First-principles data

[mBEEF] CaAuAs (P4/nmm): energy of formation = -0.79 eV per atom
[SevenNet-0 (machine-learned potential)] Cs₂UO₄ (I4/mmm): energy of formation = -2.68 eV per atom [experiment: formation enthalpy -1928 kJ/mol (single crystal, 298.15 K, weighted average of three determinations, solution calorimetry)]